Task: estimate the DFT (r2SCAN) result for a neutral vacant tantalum site (Va_Ta) in Ta2Pt9Ag (P4/mmm, no. 123) (24-atom cell).
Answer: near-Fermi-level density of states (DOS, window half-width ≈ 0.4 eV) 0.700 states/eV per atom

Q: What does DFT (PBEsol) give for a neutral C vacancy (next to 4 Nb and 2 Ta) in TaNb3C4 (Pm-3m) (32-atom cell)?
A: The near-Fermi-level density of states (DOS, window half-width ≈ 0.4 eV) is 0.365 states/eV per atom.

Task: estimate the DFT (PBEsol) result for chlorine on the sulfur site (Cl_S) in Ta14AuS2 (R-3, no. 148) (1 in 4).
Answer: near-Fermi-level density of states (DOS, window half-width ≈ 0.4 eV) 0.692 states/eV per atom

Q: What does hybrid DFT (HSE06) give for Pd6CuIn (P4/mmm, no. 123)?
A: The near-Fermi-level density of states (DOS, window half-width ≈ 0.4 eV) is 0.593 states/eV per atom.

Task: estimate the DFT-LDA result for Cu substituting for Ir in Ti6IrPd (Pm-3) (1 in 4).
Answer: near-Fermi-level density of states (DOS, window half-width ≈ 0.4 eV) 1.380 states/eV per atom

Task: estimate the DFT (PBEsol) result for FeCoPt5Ni3 (Cm).
Answer: near-Fermi-level density of states (DOS, window half-width ≈ 0.4 eV) 1.188 states/eV per atom, electron spin polarization in an energy window around E_F -36.88 %, maximum atom-resolved spin moment 3.001 μB and mixing energy relative to Co2Pt5Ni3 and Fe2Pt5Ni3 in the C2/m structure 1.150 meV atom⁻¹

Task: estimate the DFT (r2SCAN) result for PtAuBi6 (C2/m, no. 12).
Answer: near-Fermi-level density of states (DOS, window half-width ≈ 0.4 eV) 0.473 states/eV per atom

Task: estimate the optB88-vdW result for neutral carbon at an interstitial site (C_i) in ScPd5Te (P4/mmm, no. 123) (28-atom cell).
Answer: near-Fermi-level density of states (DOS, window half-width ≈ 0.4 eV) 0.456 states/eV per atom

Q: What does DFT (PBEsol) give for sodium on the hafnium site (Na_Hf) in HfZrN2 (Pmmn, no. 59) (1 in 8)?
A: The near-Fermi-level density of states (DOS, window half-width ≈ 0.4 eV) is 0.255 states/eV per atom.

Task: estimate the DFT (PBEsol) result for a neutral vacant iridium site (Va_Ir) (site 1 of 2) in RuIr2Co (I-4m2, no. 119) (32-atom cell).
Answer: near-Fermi-level density of states (DOS, window half-width ≈ 0.4 eV) 1.321 states/eV per atom, electron spin polarization in an energy window around E_F 0.45 %, net magnetic moment of the simulation cell (spin only) 0.609 μB and maximum atom-resolved spin moment 0.529 μB

Q: What does DFT (PBEsol) give for cadmium on the copper site (Cd_Cu) (site 2 of 2) in Zr2PdNiCu2In2 (P-4m2, no. 115) (1 in 8)?
A: The near-Fermi-level density of states (DOS, window half-width ≈ 0.4 eV) is 0.387 states/eV per atom.

Task: estimate the HISS result for antimony on the arsenic site (Sb_As) (site 1 of 3) in CuGe3As4 (Pmn2_1, no. 31) (1 in 16).
Answer: near-Fermi-level density of states (DOS, window half-width ≈ 0.4 eV) 0.119 states/eV per atom

Task: estimate the DFT (PBEsol) result for Ge substituting for As in Ba4As (Pm-3m) (25% Ge) (remark: doubtful).
Answer: near-Fermi-level density of states (DOS, window half-width ≈ 0.4 eV) 1.298 states/eV per atom

Task: estimate the hybrid DFT (HSE06) result for Ta3B4 (Immm, no. 71).
Answer: near-Fermi-level density of states (DOS, window half-width ≈ 0.4 eV) 0.229 states/eV per atom

Q: What does TPSS give for tantalum disilicide (TaSi2) (P3_212, no. 153)?
A: The near-Fermi-level density of states (DOS, window half-width ≈ 0.4 eV) is 0.300 states/eV per atom.

Q: What does rVV10 give for AuAsTe (Pca21) (remark: doubtful: the average over energy may be far from the value at the Fermi level itself, and can even change the other way)?
A: The near-Fermi-level density of states (DOS, window half-width ≈ 0.4 eV) is 0.152 states/eV per atom.

Q: What does HISS give for Ti5MnIr6 (Immm, no. 71)?
A: The near-Fermi-level density of states (DOS, window half-width ≈ 0.4 eV) is 0.258 states/eV per atom, the electron spin polarization in an energy window around E_F is 19.79 % and the maximum atom-resolved spin moment is 4.243 μB.

Q: What does SG4 give for neutral zinc on the yttrium site (Zn_Y) in Y2AuZn7 (P-4m2, no. 115) (30-atom cell)?
A: The near-Fermi-level density of states (DOS, window half-width ≈ 0.4 eV) is 0.488 states/eV per atom.

Q: What does DFT (PBEsol) give for N substituting for S in Hf4SeS (P-6m2) (1 in 4)?
A: The near-Fermi-level density of states (DOS, window half-width ≈ 0.4 eV) is 0.400 states/eV per atom.

Task: estimate the DFT (r2SCAN) result for Nb substituting for Al (site 1 of 2) in D022 TaAl3 (I4/mmm) (1 in 27).
Answer: near-Fermi-level density of states (DOS, window half-width ≈ 0.4 eV) 0.241 states/eV per atom

Task: estimate the DFT (r2SCAN) result for Mo substituting for Ta in TaCr2 (Fd-3m) (1 in 8).
Answer: near-Fermi-level density of states (DOS, window half-width ≈ 0.4 eV) 1.020 states/eV per atom

Q: What does DFT (PBEsol) give for a neutral Zr vacancy (17-fold site) in Zr5CSb3 (P63/mcm) (36-atom cell)?
A: The near-Fermi-level density of states (DOS, window half-width ≈ 0.4 eV) is 0.476 states/eV per atom.

Task: estimate the SG4 result for NbCrW2Os12 (P3m1, no. 156).
Answer: near-Fermi-level density of states (DOS, window half-width ≈ 0.4 eV) 0.844 states/eV per atom and mixing energy relative to NbWOs6 and CrWOs6 in the P-3m1 structure 8.835 meV atom⁻¹

Task: estimate the DFT (r2SCAN) result for CaCu2Ga3 (P6/mmm).
Answer: near-Fermi-level density of states (DOS, window half-width ≈ 0.4 eV) 0.240 states/eV per atom